DFT results

Compound  Symmetry  Case  Functional  Remark  ⁶⁷Zn Fermi contact parameter a [MHz]  b(⁶⁷Zn) (hyperfine convention A∥ = a + 2b) [MHz]
wurtzite ZnO  P63mc  Pt_Zn defect, charge +1, spin 1/2, about Cs symmetry, nucleus: Zn with 4 O at 1.95 to 2.03 Å, 3.07 Å from the atom with the most spin  r2SCAN on HSE06 geometries  rough, as it's sensitive to the k-mesh; the isotropic part lacks core polarization  -5.28  0.25
InGaZnO4  P2/m  Ga_Zn-Va_Zn pair, Ga and Zn ordered in rows, charge 0, spin 1/2, about Cs symmetry, nucleus: Zn with 4 O at 1.96 to 2.02 Å, 4.38 Å from the atom with the most spin  DFT-HSE06  this charge is never the stable one; the isotropic part lacks core polarization  -2.10  0.32